Computed values

[r2SCAN+rVV10//rev-vdW-DF2] reaction Ni(iPr-amd)2(g) + 2/3 Si3H8(g) → NiSi2(s) + 2 CH3CH(CH3)NCCH2(g) + 2 CH3CN(g) + C2H2(g) + 20/3 H2(g), iPr-amd: N,N'-diisopropylacetamidinate (remark: this method missed its lab check, putting depositions too far uphill): ZPE-uncorrected reaction energy (electronic energies only) = 7.97 eV, thermodynamic driving force as ΔG of reaction at 200 °C, each gas at 1 bar = -0.25 eV, thermodynamic driving force as ΔG of reaction at 300 °C, each gas at 1 bar = -1.67 eV, thermodynamic driving force as ΔG of reaction at 400 °C, each gas at 1 bar = -3.10 eV